{"formula": "MnFe2Se3", "sg": "I-4m2", "xc": "r2SCAN", "in-plane strain for the best match to the Fe(001) substrate without symmetry breaking [%]": 0.1, "minimum matching area on Fe(001) within 2% lattice mismatch [Å²]": 16, "epitaxial strain on Fe(001) (best simple symmetry-preserving lattice match) [%]": 0.1, "misfit strain for the best simple lattice match to Fe(001) [%]": 0.1}